According to HSE, WMo2Se2Te4 (space group P3m1) (+2% biaxial strain in the (0001) plane, other dimensions held) has a calculated minimum vertical band gap of 0.652 eV.